Re1 S5 Se1 W2, 2D sheet; WC (remark: doubtful); electron work function 4.03 eV
C2 Ga13, (0001) thin film, thickness ≈ 12 Å; PBEsol; electron work function 3.79 eV